Simulation summary

Within r2SCAN, with independent particles, CsCl-type ScRu is found to have an extinction coefficient k of the film at 365 nm of 2.17 and a Re(ñ) of the film at 365 nm of 3.66.
Within r2SCAN, with independent particles, TaNi2Te2 in P-3m1, trigonal is found to have an extinction coefficient k of the film at 365 nm of 1.98 and a Re(ñ) of the film at 365 nm of 2.94.
TiW3P4 in P-6m2, hexagonal was studied in r2SCAN, with independent particles, where its extinction coefficient k of the film at 365 nm equals 2.12 and its Re(ñ) of the film at 365 nm equals 3.27.
H-phase Ti2AlN was studied in r2SCAN, with independent particles, where its extinction coefficient k of the film at 365 nm equals 2.26 and its Re(ñ) of the film at 365 nm equals 2.26.
Within r2SCAN+U with the gap of HSE06, with independent particles, Ir2WO6 in P42/mnm is found to have an extinction coefficient k of the film at 365 nm of 1.49 and a Re(ñ) of the film at 365 nm of 1.83.
Within r2SCAN, with independent particles, W3Mn in Fm-3m, cubic is found to have an extinction coefficient k of the film at 365 nm of 2.98 and a Re(ñ) of the film at 365 nm of 3.20.
Ge3TeSe2 in P3m1, trigonal was studied in r2SCAN+rVV10 with the gap of HSE06, with independent particles, where its extinction coefficient k of the film at 365 nm equals 3.84 and its Re(ñ) of the film at 365 nm equals 2.58.
Within r2SCAN with the gap of HSE06, with independent particles, Bi2SnS4 in Pnma, orthorhombic is found to have an extinction coefficient k of the film at 365 nm of 2.09 and a Re(ñ) of the film at 365 nm of 4.42.